{"compound": "LaCrCl2F4", "space_group": "I4/mmm, No. 139", "method": "HSE06 hybrid DFT", "magnetic moment [μB per atom]": 0.4}
{"compound": "MnAu2", "space_group": "C2/m, No. 12", "method": "DFT (PBEsol)", "magnetic moment [μB per atom]": 0.0, "observed": "MnAu2 (I4/mmm): saturation moment per atom = 1.16 μB (in a saturating field, field-induced ferromagnetic state, above 20 kOe)"}
{"compound": "CsCoO2", "space_group": "Fd-3m, No. 227", "method": "HSE06 hybrid DFT", "magnetic moment [μB per atom]": 1.0}
{"compound": "Co3Cu3Sn2", "space_group": "Pmmm, No. 47", "system": "+2% axial strain in the [010] direction", "method": "DFT (PBEsol)", "magnetic moment [μB per atom]": 0.2}
{"compound": "SrCoF6", "space_group": "R-3m", "method": "r2SCAN meta-GGA", "magnetic moment [μB per atom]": 0.6}
{"compound": "Ni2Fe2Co2Pd", "space_group": "Cm, No. 8", "system": "R3m ordering, 25% unlike pairs", "method": "HSE06 hybrid DFT", "remark": "doubtful: the cells may be in different spin or electronic states, so their differences needn't come from the stated change", "magnetic moment [μB per atom]": 1.7}
{"compound": "PbMoF6", "space_group": "P312", "system": "-1.5% uniaxial strain along [0001]", "method": "LAK", "magnetic moment [μB per atom]": 0.2}
{"compound": "Fe2InN", "space_group": "P63/mmc, No. 194", "method": "v2-sregTM", "magnetic moment [μB per atom]": 0.4}